Calculated properties

When Sc2TiO (space group P63/mmc) (+1% biaxial strain in the (0001) plane) is calculated with BEEF-vdW, the electronic DOS in a window of about ±0.2 eV centered on the Fermi energy is 0.916 states/eV per atom, the energy difference ΔE with respect to the unstrained lattice is 2.291 meV/atom and the mean in-plane normal stress in the tension-positive convention is 2.406 GPa.
We ran r2SCAN-L on monoclinic Ag$_2$CuIn$_4$ (space group C2/m) and found that its electronic DOS in a window of about ±0.2 eV centered on the Fermi energy is 0.382 states/eV per atom.
We ran PBEsol on V2MoSi2 (space group P4/mbm) (on the lattice of Ta2MoSi2) and found that its electronic DOS in a window of about ±0.2 eV centered on the Fermi energy is 0.949 states/eV per atom, its Hill shear modulus is 80.88 GPa, its isotropic Young's modulus in the Voigt–Reuss–Hill (VRH) scheme is 198.2 GPa, its C$_{11}$ is 267.9 GPa, its C$_{12}$ is 102.9 GPa and its C$_{13}$ is 62.31 GPa.
When Ta3W3Mo2 (space group Cmm2) is calculated with PBEsol, the electronic DOS in a window of about ±0.2 eV centered on the Fermi energy is 0.583 states/eV per atom.